Calculated properties

formula & system & theory & remark & quadrupole coupling C_Q of ¹¹⁵In [MHz] \\
\hline
melt-quenched amorphous InGaZnO$_{4}$ (quench rate 270 K/ps) & In atom (bonded to 6 O; 3.65 Å from the defect) at an O vacancy (charge 0; the missing O was bonded to 2 In and 1 Ga; nearest metals In at 1.7 Å, In at 2.1 Å, Ga at 2.4 Å, Ga at 3.1 Å and Ga at 3.4 Å) & LAK on r²SCAN geometries & such values missed their lab check, which had only other elements; a learned potential made the glass; the structure isn't a minimum in HSE06 & -178 \\